According to GGA-PBEsol, Cu2Rh4Sc2B (space group I4/mmm, no. 139) has a formation energy of -0.7 eV/atom.

At the HSE06 level, SnHg4SeTe4 (space group Imm2) shows a formation energy of -0.2 eV/atom.

According to RPA@r²SCAN, AlNiMoTa (space group F-43m, no. 216) has a formation energy of -0.1 eV/atom.

At the GGA-PBEsol level, Ti2Fe2Rh2SiAl (space group P-4m2, no. 115) shows a formation energy of -0.8 eV/atom.

At the LAK level, Al3Cu2Ru (space group P-3m1, no. 164) shows a formation energy of -0.4 eV/atom.

According to PET-MAD-S 1.6+D3(BJ) (machine-learned potential), Rb2Na2Ag2SbP (space group Pm) has a formation energy of -0.4 eV/atom.

At the GGA-PBEsol level, Mo2As2P (space group Imm2, no. 44) (Imm2-type order, 30% pairs of dissimilar atoms) shows a formation energy of -0.3 eV/atom.

At the MS2 level, WCo3Al2 (space group P4/mmm) (remark: doubtful: it includes the strain energy of another functional's geometry) shows a formation energy of -0.4 eV/atom.

According to WC, Au2AgPSe4 (space group I-42m, no. 121) has a formation energy of 0.0 eV/atom.

At the PET-OMAD-S (machine-learned potential) level, Ti8InC4 (space group I4/m) shows a formation energy of -0.7 eV/atom.

At the LAK level, RhCuCs2F6 (space group Fm-3m, no. 225) shows a formation energy of -2.5 eV/atom.

According to PET-MAD-S 1.6 (machine-learned potential), CdKFBrCl (space group P1, no. 1) has a formation energy of -2.0 eV/atom.